DFT results

* gallium(III) arsenide (GaAs), Be–As defect pair (Be_Ga–As_Ga), charge +1, Cs symmetry, atom: the defect's Be, with 4 As as neighbours: r2SCAN Einstein frequency along the stiffest axis (all other atoms fixed) 481 cm^-1, Einstein wavenumber along the intermediate principal axis (all other atoms fixed) 463 cm^-1, single-atom vibrational frequency in the softest direction with all other atoms frozen 407 cm^-1
* 4H-carborundum, O–O defect pair (O_C–O_C), 4H polytype, charge -1, C1 symmetry, atom: the defect's O with the longer distance to its nearest Si, with 3 Si as neighbours: r2SCAN Einstein frequency along the stiffest axis (all other atoms fixed) 643 cm^-1, Einstein wavenumber along the intermediate principal axis (all other atoms fixed) 508 cm^-1, single-atom vibrational frequency in the softest direction with all other atoms frozen 387 cm^-1
* monoclinic gallia, N–Ca defect pair (N_O–Ca_Ga), charge +3, at a 6-fold site of Ga and a 3-fold site of O, C1 symmetry, atom: the defect's N, with 2 O as neighbours: r2SCAN Einstein frequency along the stiffest axis (all other atoms fixed) 861 cm^-1, Einstein wavenumber along the intermediate principal axis (all other atoms fixed) 753 cm^-1, single-atom vibrational frequency in the softest direction with all other atoms frozen 361 cm^-1
* aluminium nitride (AlN), vacancy–B defect pair (Va_Al–B_Al), charge -1, C1 symmetry, atom: the defect's B, with 4 N as neighbours: r2SCAN Einstein frequency along the stiffest axis (all other atoms fixed) 704 cm^-1, Einstein wavenumber along the intermediate principal axis (all other atoms fixed) 624 cm^-1, single-atom vibrational frequency in the softest direction with all other atoms frozen 556 cm^-1
* HfO2 (Pca21), C on O's site next to N on O's site, charge +3, at a 3-fold site of O, C1 symmetry, atom: the defect's C, with 1 N, 1 O and 3 Hf as neighbours: r2SCAN (remark: the structure may be metastable in r2SCAN) Einstein frequency along the stiffest axis (all other atoms fixed) 1210 cm^-1, Einstein wavenumber along the intermediate principal axis (all other atoms fixed) 692 cm^-1, single-atom vibrational frequency in the softest direction with all other atoms frozen 425 cm^-1
* cadmium(II) telluride (CdTe), P–Ag defect pair (P_Te–Ag_Cd), charge +2, Cs symmetry, atom: the defect's P, with 1 Ag and 2 Te as neighbours: r2SCAN (remark: the structure may be metastable in r2SCAN) Einstein frequency along the stiffest axis (all other atoms fixed) 288 cm^-1, Einstein wavenumber along the intermediate principal axis (all other atoms fixed) 247 cm^-1, single-atom vibrational frequency in the softest direction with all other atoms frozen 228 cm^-1
* gallium(III) nitride (GaN), Zn–F defect pair (Zn_Ga–F_N), charge +1, Cs symmetry, atom: the defect's F, with 3 Ga and 1 Zn as neighbours: HSE06 at r²SCAN's lattice Einstein frequency along the stiffest axis (all other atoms fixed) 261 cm^-1
* elemental silicon (Si), Se–S defect pair (Se_Si–S_Si), charge +1, C3v symmetry, atom: the defect's S, with 3 Si as neighbours: PBEsol at r²SCAN's lattice highest local vibrational mode (LVM) frequency with only this atom allowed to move (64-site supercell, single-k-point sampling) 293 cm^-1
* cubic boron nitride (BN) (No. 216), vacancy–Si defect pair (Va_B–Si_B), charge -2, Cs symmetry, atom: the defect's Si, with 4 N as neighbours: PBEsol at r²SCAN's lattice Einstein frequency along the stiffest axis (all other atoms fixed) 773 cm^-1